- single Y atom on freestanding pristine monolayer 1T-TiS<sub>2</sub>: r2SCAN+rVV10 (remark: this method missed its lab check) E<sub>bind</sub> at the most favourable binding site, free-atom reference, positive when bound 6.55 eV, energy at the top of the pass-through barrier, relative to the atom far from the sheet -3.17 eV, most favourable site energy per Y atom relative to bulk Y -2.22 eV, formation energy of the pass-through transition state, referenced to bulk Y 1.17 eV
- one Ga atom on free-standing monolayer 1T-TiS2 with two S vacancies, one in each face and as close as they can be: r2SCAN+rVV10 (remark: this method missed its lab check; the empty opening is metastable) E<sub>bind</sub> at the most favourable binding site, free-atom reference, positive when bound 2.82 eV, energy at the top of the pass-through barrier, relative to the atom far from the sheet -1.46 eV, most favourable site energy per Ga atom relative to bulk Ga 0.21 eV, formation energy of the pass-through transition state, referenced to bulk Ga 1.57 eV, energy at the global minimum site vs. adatom on the pristine sheet 0.17 eV, energy at the through-sheet saddle point with respect to an adatom on the defect-free sheet 1.53 eV
- one Al atom on free-standing monolayer 1H-WS2 with a vacancy of one W and all its six S neighbours: r2SCAN+rVV10 (remark: this method missed its lab check; the empty opening is metastable) E<sub>bind</sub> at the most favourable binding site, free-atom reference, positive when bound 7.26 eV, most favourable site energy per Al atom relative to bulk Al -3.53 eV, energy at the global minimum site vs. adatom on the pristine sheet -6.18 eV
- Al (space group Fm-3m), defect pair of ruthenium and off-center fluorine, each replacing one aluminum atom,, 108-site supercell, 3.42 Å apart, on lattice sites 2.82 Å apart, sharing 1 host neighbour, F beside 3 Al: r2SCAN (remark: this method missed its lab check on indium's pairs in Cu and Ag; may include binding to the vacancy beside F; may not be converged with the k-mesh) binding energy E<sub>b</sub> (positive values indicate an attractive interaction) -0.015 eV
- NiAl (space group Pm-3m), O–O complex, with each O sitting off-centre in its own Ni vacancy,, CsCl type structure, 108-site supercell, 2.64 Å apart, on lattice sites 2.86 Å apart, sharing no host neighbours, one O beside 1 Ni and 4 Al, one O beside 4 Al: PBEsol on rescaled r2SCAN geometries (remark: not checked against measurements; may include binding to the vacancy beside O; the interaction reaches far, so further shells and periodic images may matter) binding energy E<sub>b</sub> (positive values indicate an attractive interaction) 1.196 eV
- one K atom on substrate-free monolayer 1H-MoSe<sub>2</sub> with an isolated O_Se point defect in the top Se sublayer: RPBE on r2SCAN+rVV10 geometries (remark: the same calculation in r2SCAN+rVV10 missed its lab check) E<sub>bind</sub> at the most favourable binding site, free-atom reference, positive when bound 1.36 eV, energy at the top of the pass-through barrier, relative to the atom far from the sheet 6.42 eV, energy at the global minimum site vs. adatom on the pristine sheet -0.50 eV, energy at the through-sheet saddle point with respect to an adatom on the defect-free sheet 7.28 eV
- single Ga atom on freestanding 1T-HfSe<sub>2</sub> monolayer with one Se vacancy in the top Se layer: rev-vdW-DF2 on r2SCAN+rVV10 geometries (remark: the same calculation in r2SCAN+rVV10 missed its lab check) E<sub>bind</sub> at the most favourable binding site, free-atom reference, positive when bound 2.14 eV, energy at the top of the pass-through barrier, relative to the atom far from the sheet 0.00 eV, energy at the global minimum site vs. adatom on the pristine sheet 0.11 eV, energy at the through-sheet saddle point with respect to an adatom on the defect-free sheet 2.24 eV
- isolated Ir atom on a suspended pristine GaSe monolayer: r2SCAN+rVV10 (remark: this method missed its lab check) E<sub>bind</sub> at the most favourable binding site, free-atom reference, positive when bound 5.90 eV, most favourable site energy per Ir atom relative to bulk Ir 1.68 eV
- lone rhodium (Rh) atom on free-standing pristine monolayer 1H-MoS<sub>2</sub>, lattice stretched 2% in both in-plane directions: rev-vdW-DF2 on r2SCAN+rVV10 geometries (remark: the same calculation in r2SCAN+rVV10 missed its lab check) E<sub>bind</sub> at the most favourable binding site, free-atom reference, positive when bound 3.39 eV, energy at the top of the pass-through barrier, relative to the atom far from the sheet -0.57 eV
- Fe adatom on a free-standing 1H-MoS<sub>2</sub> monolayer with a nearest-neighbour S divacancy in the top layer: HSE06+rVV10 on r2SCAN+rVV10 geometries (remark: the same calculation in r2SCAN+rVV10 missed its lab check) E<sub>bind</sub> at the most favourable binding site, free-atom reference, positive when bound 3.36 eV, energy at the top of the pass-through barrier, relative to the atom far from the sheet 0.31 eV, energy at the global minimum site vs. adatom on the pristine sheet -2.32 eV, energy at the through-sheet saddle point with respect to an adatom on the defect-free sheet 1.34 eV
- single Li atom on freestanding 1T-HfSe<sub>2</sub> monolayer with two Se vacancies at nearest sites on opposite faces: RPBE on r2SCAN+rVV10 geometries (remark: the same calculation in r2SCAN+rVV10 missed its lab check; the empty opening is metastable) E<sub>bind</sub> at the most favourable binding site, free-atom reference, positive when bound 2.10 eV, energy at the top of the pass-through barrier, relative to the atom far from the sheet -0.97 eV, energy at the global minimum site vs. adatom on the pristine sheet 0.35 eV, energy at the through-sheet saddle point with respect to an adatom on the defect-free sheet 1.47 eV
- single Co atom on suspended single-layer 1H-NbS<sub>2</sub> with one V_S in the top face: RPBE on rev-vdW-DF2 geometries (remark: the same calculation in r2SCAN+rVV10 missed its lab check) E<sub>bind</sub> at the most favourable binding site, free-atom reference, positive when bound 3.63 eV, energy at the top of the pass-through barrier, relative to the atom far from the sheet -1.89 eV, energy at the global minimum site vs. adatom on the pristine sheet 0.06 eV, energy at the through-sheet saddle point with respect to an adatom on the defect-free sheet 1.80 eV
- Cu (space group Fm-3m), Ag-F pair (Ag on Cu's site and F on Cu's site), 108-site supercell, 2.80 Å apart, on lattice sites 2.53 Å apart, sharing no host neighbours: RPBE on rescaled r2SCAN geometries (remark: the same calculation in r2SCAN missed its lab check on indium's pairs in Cu and Ag) binding energy E<sub>b</sub> (positive values indicate an attractive interaction) 0.146 eV
- CuAl<sub>2</sub> (space group I4/mcm), interstitial C paired with interstitial N, θ phase structure, 96-site supercell, 3.47 Å apart, sharing 1 host neighbour, C beside 5 Al, N beside 4 Al: r2SCAN (remark: not checked against measurements) binding energy E<sub>b</sub> (positive values indicate an attractive interaction) 0.275 eV
- Rh (space group Fm-3m), interstitial N paired with interstitial O, 108-site supercell, 4.14 Å apart, sharing no host neighbours, N beside 6 Rh, O beside 4 Rh: PBEsol on rescaled r2SCAN geometries (remark: not checked against measurements) binding energy E<sub>b</sub> (positive values indicate an attractive interaction) 0.041 eV
- single Ga atom on defective monolayer h-BN (free-standing, 4-atom vacancy: one B and its three first neighbours): HSE06+rVV10 on r2SCAN+rVV10 geometries (remark: the same calculation in r2SCAN+rVV10 missed its lab check) E<sub>bind</sub> at the most favourable binding site, free-atom reference, positive when bound 1.15 eV, energy at the global minimum site vs. adatom on the pristine sheet -0.84 eV
- Ir adatom on free-standing 1H-MoS<sub>2</sub> monolayer with a Mo monovacancy: r2SCAN+rVV10 (remark: this method missed its lab check) E<sub>bind</sub> at the most favourable binding site, free-atom reference, positive when bound 10.73 eV, most favourable site energy per Ir atom relative to bulk Ir -3.15 eV, energy at the global minimum site vs. adatom on the pristine sheet -7.53 eV
- Ir (space group Fm-3m), interstitial nitrogen paired with off-centre substitutional oxygen on the iridium site, 108-site supercell, 3.11 Å apart, sharing no host neighbours, N beside 4 Ir, O beside 3 Ir: PBEsol on rescaled r2SCAN geometries (remark: not checked against measurements; may include binding to the vacancy beside O; the interaction reaches far, so further shells and periodic images may matter) binding energy E<sub>b</sub> (positive values indicate an attractive interaction) 0.337 eV
- one Y atom on free-standing graphene with a divacancy rebuilt as three pentagons and three heptagons: RPBE on r2SCAN+rVV10 geometries (remark: the same calculation in r2SCAN+rVV10 missed its lab check; an electronic state is unsure) E<sub>bind</sub> at the most favourable binding site, free-atom reference, positive when bound 3.23 eV, energy at the top of the pass-through barrier, relative to the atom far from the sheet 2.82 eV, energy at the global minimum site vs. adatom on the pristine sheet -2.28 eV, energy at the through-sheet saddle point with respect to an adatom on the defect-free sheet 3.77 eV
- single Pb atom on freestanding pristine monolayer 1T-HfS<sub>2</sub>: rev-vdW-DF2 on r2SCAN+rVV10 geometries (remark: the same calculation in r2SCAN+rVV10 missed its lab check) E<sub>bind</sub> at the most favourable binding site, free-atom reference, positive when bound 2.17 eV
- one Ag atom on a free-standing 1H-MoS<sub>2</sub> sheet missing one complete MoS_6 trigonal prism: HSE06+rVV10 on r2SCAN+rVV10 geometries (remark: the same calculation in r2SCAN+rVV10 missed its lab check; the empty opening is metastable) E<sub>bind</sub> at the most favourable binding site, free-atom reference, positive when bound 4.43 eV, energy at the global minimum site vs. adatom on the pristine sheet -3.71 eV
- one Ta atom on suspended single-layer h-BN with a double vacancy: RPBE on r2SCAN+rVV10 geometries (remark: the same calculation in r2SCAN+rVV10 missed its lab check) E<sub>bind</sub> at the most favourable binding site, free-atom reference, positive when bound 9.30 eV, energy at the top of the pass-through barrier, relative to the atom far from the sheet -8.28 eV, energy at the global minimum site vs. adatom on the pristine sheet -9.20 eV, energy at the through-sheet saddle point with respect to an adatom on the defect-free sheet -8.18 eV
- single Sc atom on freestanding pristine monolayer 1T-TiS<sub>2</sub>: HSE06+rVV10 on r2SCAN+rVV10 geometries (remark: the same calculation in r2SCAN+rVV10 missed its lab check) E<sub>bind</sub> at the most favourable binding site, free-atom reference, positive when bound 5.47 eV, energy at the top of the pass-through barrier, relative to the atom far from the sheet -3.02 eV
- one Zr atom on free-standing graphene with a divacancy whose 4 rim atoms are replaced by N: HSE06+rVV10 on r2SCAN+rVV10 geometries (remark: the same calculation in r2SCAN+rVV10 missed its lab check) E<sub>bind</sub> at the most favourable binding site, free-atom reference, positive when bound 8.99 eV, energy at the top of the pass-through barrier, relative to the atom far from the sheet -7.57 eV, energy at the global minimum site vs. adatom on the pristine sheet -6.99 eV, energy at the through-sheet saddle point with respect to an adatom on the defect-free sheet -5.57 eV
- one Ir atom on substrate-free monolayer 1H-MoSe<sub>2</sub> with an isolated O_Se point defect in the top Se sublayer: rev-vdW-DF2 on r2SCAN+rVV10 geometries (remark: the same calculation in r2SCAN+rVV10 missed its lab check) E<sub>bind</sub> at the most favourable binding site, free-atom reference, positive when bound 3.69 eV, energy at the top of the pass-through barrier, relative to the atom far from the sheet -2.11 eV, energy at the global minimum site vs. adatom on the pristine sheet -0.53 eV, energy at the through-sheet saddle point with respect to an adatom on the defect-free sheet 1.05 eV
- single Cl atom on freestanding graphene with a pore formed by removing one C₆ ring and replacing the 6 edge atoms with N: r2SCAN+rVV10 (remark: barely checked against measurements) BE at the most stable site (vs. gas-phase atom, positive if bound) 0.59 eV, energy relative to ½ Cl2 (at its deepest site) 0.70 eV
- isolated Ni atom on defective free-standing ML InSe (one V_Se, upper face): RPBE on r2SCAN+rVV10 geometries (remark: the same calculation in r2SCAN+rVV10 missed its lab check) E<sub>bind</sub> at the most favourable binding site, free-atom reference, positive when bound 4.31 eV, energy at the top of the pass-through barrier, relative to the atom far from the sheet -2.19 eV
- Ta adatom on free-standing 1H-WSe<sub>2</sub> monolayer with a W monovacancy: rev-vdW-DF2 on r2SCAN+rVV10 geometries (remark: the same calculation in r2SCAN+rVV10 missed its lab check) E<sub>bind</sub> at the most favourable binding site, free-atom reference, positive when bound 14.05 eV, energy at the global minimum site vs. adatom on the pristine sheet -12.23 eV
- single Cr atom on suspended single-layer 1H-WS<sub>2</sub> with one V_S in the top face: r2SCAN+rVV10 (remark: this method missed its lab check) E<sub>bind</sub> at the most favourable binding site, free-atom reference, positive when bound 2.68 eV, energy at the top of the pass-through barrier, relative to the atom far from the sheet 1.90 eV, most favourable site energy per Cr atom relative to bulk Cr 1.07 eV, formation energy of the pass-through transition state, referenced to bulk Cr 5.65 eV, energy at the global minimum site vs. adatom on the pristine sheet -1.64 eV, energy at the through-sheet saddle point with respect to an adatom on the defect-free sheet 2.94 eV
- one Co atom on free-standing graphene with a single C vacancy, at 2% biaxial tension: r2SCAN+rVV10 (remark: this method missed its lab check) E<sub>bind</sub> at the most favourable binding site, free-atom reference, positive when bound 7.61 eV, energy at the top of the pass-through barrier, relative to the atom far from the sheet -5.56 eV, most favourable site energy per Co atom relative to bulk Co -2.72 eV, formation energy of the pass-through transition state, referenced to bulk Co -0.67 eV, energy at the global minimum site vs. adatom on the pristine sheet -6.64 eV, energy at the through-sheet saddle point with respect to an adatom on the defect-free sheet -4.59 eV
- one Rh atom on substrate-free graphene with a V<sub>6</sub> hole (one C6 ring removed) and one H attached to each of its 6 rim atoms: rev-vdW-DF2 on r2SCAN+rVV10 geometries (remark: the same calculation in r2SCAN+rVV10 missed its lab check) E<sub>bind</sub> at the most favourable binding site, free-atom reference, positive when bound 2.49 eV, energy at the top of the pass-through barrier, relative to the atom far from the sheet -1.65 eV, energy at the global minimum site vs. adatom on the pristine sheet -0.72 eV, energy at the through-sheet saddle point with respect to an adatom on the defect-free sheet 0.12 eV
- one Sn atom on a defect-free, freestanding hexagonal SiO<sub>2</sub> bilayer: rev-vdW-DF2 on r2SCAN+rVV10 geometries (remark: the same calculation in r2SCAN+rVV10 missed its lab check) E<sub>bind</sub> at the most favourable binding site, free-atom reference, positive when bound 0.24 eV, energy at the top of the pass-through barrier, relative to the atom far from the sheet 1.49 eV